Calculated properties

With PET-OMat-S (machine-learned potential), we obtain for Ba2SrCl6 (P-62m) a formation energy per atom of -2.70 eV/atom.
Calculations on PtCoSi (P4/nmm) with vdW-DF-cx (remark: doubtful: it includes the strain energy of another functional's geometry) yield a formation energy per atom of -0.57 eV/atom.
Calculations on TiRe2Mo (Fm-3m) with hybrid DFT (HSE06) (remark: doubtful: it includes the strain energy of another functional's geometry) yield a formation energy per atom of -0.40 eV/atom.
With DFT (r2SCAN), we obtain for tetragonal AlPt2SbZr2 (#122) a formation energy per atom of -1.18 eV/atom.
With RPA@r²SCAN, we obtain for CaB2SiO6 (R-3) a formation energy per atom of -2.95 eV/atom.
Calculations on monoclinic Cl6CsFr2K3 (#12) with r²SCAN+D4+SOC (remark: doubtful: it includes the strain energy of another functional's geometry) yield a formation energy per atom of -2.23 eV/atom.
With DFT-PBEsol, we obtain for BaPdSnSi2 (I4mm) a formation energy per atom of -0.57 eV/atom.
With rSCAN, we obtain for cubic AlMnPtRh (#216) (remark: doubtful: it includes the strain energy of another functional's geometry) a formation energy per atom of -0.90 eV/atom.
With DFT (LDA), we obtain for cubic Pt4Sb4ScY3 (#215) a formation energy per atom of -1.24 eV/atom.
Calculations on ZnGaAlSO3 (P1) with DFT (r2SCAN) yield a formation energy per atom of -1.97 eV/atom.
Calculations on trigonal SSe7Ti4 (#156) with SOGGA11 (remark: doubtful: it includes the strain energy of another functional's geometry) yield a formation energy per atom of -1.09 eV/atom.
With hybrid DFT (HSE06), we obtain for hexagonal CuGeZn2 (#194) a formation energy per atom of 0.13 eV/atom.
With DFT (r2SCAN), we obtain for hexagonal Cd2MgSe3 (#186) a formation energy per atom of -1.00 eV/atom.
With r²SCAN+SOC, we obtain for orthorhombic Pt2Ta (#71) a formation energy per atom of -0.77 eV/atom.
Calculations on triclinic CuF6Ge (#2) with r²SCAN-L (remark: doubtful: it includes the strain energy of another functional's geometry) yield a formation energy per atom of -2.17 eV/atom.
With DFT-PBEsol, we obtain for rhombohedral Au2SbSn (#166) a formation energy per atom of -0.10 eV/atom.